First-principles data

PBE0 predicts that CdPbCs2F6 [Fm-3m, no. 225] has a volume per atom of 20 Å^3/atom. r²SCAN+U gives cubic perovskite MnSrO3 a total magnetic moment per atom of 0.0 μB per atom. r²SCAN gives AuNa2As [P3_121, no. 152] a volume per atom of 24 Å^3/atom. r²SCAN linear response, Monte Carlo predicts that CoCuLuSrO5 [P4mm, no. 99] has an antiferromagnetic ordering temperature T_N from linear-response exchange parameters of 548 K. r²SCAN gives rhombohedral V2S3O12 a formation energy per atom of -1.8 eV/atom. r²SCAN gives SnCsI3 [Pnma, no. 62] an incompressibility of 16 GPa. r²SCAN gives Rb2LiAlF6 [Fm-3m] a formation energy per atom of -3.4 eV/atom. diffusion Monte Carlo on cohesion (with LDA's fixed nodes, against r²SCAN) predicts that PbSb2O6-type CaSb2O6 [P-31m] has a DMC correction to E_coh of 0.10 eV/atom. r²SCAN gives ZnSr [Cmcm, no. 63] a total magnetic moment per atom of 0.1 μB per atom. HSE06+D3 gives CuSbSCl2 [Cmcm] a computed band gap of 1.5 eV. G0W0@r²SCAN predicts that PbFCl-type CaHCl [P4/nmm] has a smallest direct energy gap from single-shot GW with r²SCAN orbitals and eigenvalues of 6.40 eV and an energy of the minimum direct gap above Eg in r²SCAN-based G₀W₀ of 0.00 eV. HSE06 gives CrGaLi2O4 [P2/c, no. 13] a HSE06 band gap of 5.33 eV.